DFT results

We ran DFT-PBEsol on hexagonal KZr2O2N (P63mc) and found that its B0 is 146 GPa.
We ran r²SCAN+rVV10 on FeZrTe (F-43m) and found that its formation energy from the elements is -0.47 eV per atom.
We ran r²SCAN+D4 on trigonal Rh2TiTe6 (P-3m1) and found that its volume is 25.4 A^3/atom.
When Pa2ZrN3 (P-3m1) is calculated with DFT (r2SCAN), the elastic shear modulus is 121 GPa and the Young's modulus of elasticity is 311 GPa.
We ran DFT (r2SCAN) on orthorhombic Sc2HfSiO4(AsO4)2 (Imma) and found that its elastic shear modulus is 86 GPa and its Young's modulus of elasticity is 222 GPa.
When Rb2ZnBeFeTe4 (C2/c) is calculated with r²SCAN+rVV10, the elastic shear modulus is 13 GPa and the Young's modulus of elasticity is 34 GPa.
When monazite-type NdVO4 is calculated with DFT (r2SCAN), the self-trapping energy EST of a hole is 0.48 eV and the energy of the self-trapped hole level above the valence band maximum is 1.18 eV.
When monoclinic K2ZnZrS4 (Cm) is calculated with DFT (r2SCAN), the elastic shear modulus is 25 GPa and the Young's modulus of elasticity is 62 GPa.
When Sr7Ge2Te3 (C2/m) is calculated with r²SCAN+rVV10, the magnetization M is 0.00 Bohr magnetons per atom.
When trigonal Zr16N17 (P-3m1) is calculated with DFT (r2SCAN), the volume is 12.5 A^3/atom.
When rhombohedral CdIn4P4S (R3m) is calculated with r²SCAN+rVV10, the elastic shear modulus is 30 GPa and the Young's modulus of elasticity is 78 GPa.
When monoclinic FeInV2O8 (C2/m) is calculated with r²SCAN+U, the elastic shear modulus is 51 GPa and the Young's modulus of elasticity is 129 GPa.
When Cu2Ga2W3MoO16 (P1) is calculated with a search for surface states (r²SCAN) (remark: the crystal distorts in a learned potential), the calculated in-gap extent of unoccupied surface states below the bulk CBM is 1.59 eV, the calculated energy by which filled surface states extend into the bandgap is 0.44 eV and the calculated portion of the bandgap spanned by surface states is 2.03 eV.
We ran r²SCAN+rVV10 on a (0001) slab of hexagonal LaAl3C3 (P63/mmc) and found that its work function Φ is 2.08 eV.
We ran DFT (r2SCAN) on Ba8Hf3Sb4O24 (Cmmm) and found that its formation energy from the elements is -2.86 eV per atom.
We ran DFT (r2SCAN) on orthorhombic Ba3Ag2O5 (Pbca) and found that its B0 is 77 GPa.